Calculated properties

formula & space group & system & method & remark & result & experiment \\
\hline
NiSi2 & Fm-3m & (110) surface, 17.3 Å film & PBE & - & DOS within ~0.2 eV of E$_F$ 0.304 states/eV per atom & - \\
Zn$_3$HgTe$_4$ & P$\bar{4}$3m & - & MACE-MPA-0 (machine-learned potential) & - & V/N 32 Å^3/atom & - \\
In$_2$Ga$_2$Se$_3$Te & P3m1 & $\mathrm{Sn_{Ga}}$ defect (site 2 of 2), on 1 of 8 sublattice sites & PBE+D3(BJ) & - & a-axis length 4.007 angstrom; lattice parameter c 16.36 angstrom; doped-site bond distance d$_{avg}$, averaged over the 4 nearest neighbours 2.760 angstrom; relative change in volume per atom 1.818 % & - \\
NaCrSe2 & R-3m & (11-20) surface, 7.6 Å film & LDA & - & net magnetic moment μ 0.8 μB per atom & - \\
Zr$_4$CP$_4$ & I4/mmm & (100) surface plane, 4.6 Å thick film & PBEsol & - & calculated bandgap energy 0.5 eV & - \\
RbCdHg$_3$As$_3$ & Pmm2 & - & MACE-MPA-0 (machine-learned potential) & doubtful: it relaxed to a cell whose proportions differ from the given one's by over 8% & speed of sound (shear waves, polycrystal) 0.961 km/s; θ$_D$ from elastic constants 106.6 K & - \\
4H-zinc sulfide & - & neutral $\mathrm{Zn_{i}}$ defect, zinc-rich, 32 atoms/cell & LDA & doubtful: it includes the strain energy of another functional's geometry & ΔE$_f$ 3.2 eV & - \\
HfTe$_2$ (hafnium ditelluride) & P$\bar{3}$m1 & sheet, 5L & LDA & - & DOS within ~0.2 eV of E$_F$ 0.299 states/eV per atom & - \\
Ru$_2$Al$_3$ & I4/mmm & $\mathrm{Zn_{Al}}$ defect (next to 6 Al and 8 Ru), on 1 of 15 sublattice sites & MACE-MPA-0 (machine-learned potential) & - & energy of substitution 1.4 eV & - \\
HfTiSi$_2$ & Pmc2$_1$ & (010) surface plane, 10.3 Å thick film & PBE & - & average nearest-neighbor distance ⟨d$_{NN}$⟩ 2.517 angstrom; slab thickness between the outermost nuclei 9.336 angstrom; minimum atomic pair distance r$_{min}$ 2.389 angstrom & - \\
WTiSi2 & P-6m2 & (010) surface, 8.9 Å film & BLYP & - & electron work function 3.6 eV & - \\
CoPt & - & (110) film, about 11 Å thick, with Al for the outermost Pt & PBEsol & - & DOS within ~0.2 eV of E$_F$ 1.324 states/eV per atom; maximum local spin moment 1.710 Bohr magnetons & - \\
WMoTe4 & Pmn21 & sheet, 3 layers & PBE+D3(BJ) & - & cleavage energy 0.6 J m-2 & - \\
Cu2ZrWO6 & R-3 & (11-20) surface, 10.4 Å film & PBEsol & - & E$_{surf}$ 0.9 J m-2 & - \\
alpha-tin monosulfide & - & sheet, 1 ML & r²SCAN+rVV10 & - & E$_{vac}$ − E$_{CBM}$ 3.1 eV & SnS (Pnma): electron affinity 3.65 eV (single crystal, 300 K, XPS and IPES) \\
LaRhGe$_3$ & I4mm & (100) surface plane, 6.6 Å thick film & r2SCAN & - & electron work function 4.0 eV & - \\